DFT results

| compound | space group | theory | remark | heat of formation [eV per atom] |
|---|---|---|---|---|
| Ag2Au4In | Cm | vdW-DF2 | - | -0.1 |
| BaLiSn | P63/mmc | DFT (r2SCAN) | doubtful: it relaxed to a cell whose proportions differ from the given one's by over 8% | -0.5 |
| Pt2Cu3Al3 | P-62m | DFT (r2SCAN) | - | -0.6 |
| ScGa2AlN4 | I-4 | DFT-PBEsol | - | -1.0 |
| BaPb2S3 | Immm | BLYP | - | -1.3 |
| Na6AgAuO2 | P-6m2 | DFT (r2SCAN) | - | -0.7 |
| Sc2Au2CuAg | I4/mmm | DFT (LDA) | doubtful: it includes the strain energy of another functional's geometry | -0.6 |
| LaCuPb | P63mc | optPBE-vdW | - | -0.5 |
| ZnHg2Te3 | I-4m2 | SOGGA | - | -0.2 |
| YHfCu4Al2 | P-6m2 | DFT (r2SCAN) | - | -0.4 |
| CdSnTeO6 | P312 | DFT (r2SCAN) | - | -1.4 |
| SrSnTe2 | Cm | PET-OMAD-S (machine-learned potential) | - | -1.0 |
| Ga2SeS | R3m | r2SCAN+D3(BJ) | - | -0.7 |
| HfPtAgCu | I-4m2 | PET-MAD-S 1.6 (machine-learned potential) | - | -0.4 |
| C5Si3 | Cm | PET-OMAD-S (machine-learned potential) | - | 0.1 |
| SrCd2Ag3 | P6/mmm | SCAN | doubtful: it includes the strain energy of another functional's geometry | -0.2 |
| Sr2Au3Ge | R-3m | optB88-vdW | - | -0.6 |
| Y4O | Pm-3m | OFR2 | - | -1.1 |
| Y3PdIn2Al3 | P-62m | hybrid DFT (HSE06) | doubtful: it includes the strain energy of another functional's geometry | -0.8 |
| Na2HgSiSSe3 | Cm | DFT-PBEsol | - | -0.7 |
| Mo2AlC MAX phase | P63/mmc | PET-OMat-S (machine-learned potential) | - | -0.2 |
| Ba2NiSbO6 | Fm-3m | TM | - | -2.1 |
| Hf4SiC2As | P-6m2 | hybrid DFT (HSE06) | - | -1.0 |
| ScZrTi2P2 | I4mm | rev-vdW-DF2 | doubtful: it includes the strain energy of another functional's geometry | -1.2 |